{"compound": "O vacancy plus added NH near the interface between amorphous SiO2 and the amorphous InGaZnO4 beneath it", "system": "in the amorphous InGaZnO4, 1.3 Å away from interface 1", "method": "HISS", "remark": "one site in one model; the passivant doesn't stay bonded at the defect; the defect moves or rebonds away from this site; an unsure charge correction; the same calculation in HSE06 missed its lab check", "+6/0 trap level above the valence band edge of amorphous InGaZnO4 [eV]": 1.86}
{"compound": "N-decorated O vacancy near the interface of amorphous Al2O3 on amorphous InGaZnO4", "system": "in the amorphous Al2O3, 1.4 Å away from interface 2", "method": "hybrid DFT (HSE06)", "remark": "one site in one model; the passivant doesn't stay bonded at the defect; includes a wider rearrangement of the stack; an unsure charge correction; this method missed its lab check", "+5/+4 trap level above the valence band edge of amorphous InGaZnO4 [eV]": 1.34, "+4/0 trap level above the valence band edge of amorphous InGaZnO4 [eV]": 1.74}